Simulation summary

- ZnN₆ in C2, Bi_{Zn} center, 1 in 6: RS-DDH (remark: doubtful) theoretical widest gap in the density of states around EF 3.122 eV